Crystal; Case; Functional; Remark; Result
fully Si–OH terminated 4H-SiC(0001) (one OH per top Si) after Cl replaces 1.0 × 10¹⁴ OH per cm²; cell area 0.98 nm²; r2SCAN+rVV10; "on the hexagonally stacked one of this polytype's two terraces; the starting surface has a lower form; this method missed its lab check on level shifts"; "valence band edge of the top half of the slab, referenced to the vacuum level -6.15 eV; LUMO energy of the top half of the slab with respect to the vacuum level -3.16 eV"
(0001)-oriented α-Al2O3 with a hydroxylated surface (15.3 bridging OH sites/nm²); band of the Hf-O stretch of O bonded to C and Hf (one mode per cell) at the reacting site after the step O-H* + Hf(MeCp)2Me(OMe) → O-Hf(MeCp)2(OMe)* + CH4, simulation cell of 1.4 nm²; rev-vdW-DF2; "such values missed their lab check in r2SCAN+rVV10; the product may have lower forms; less sure, as it couples to atoms that were held"; harmonic vibrational frequency 404 cm^-1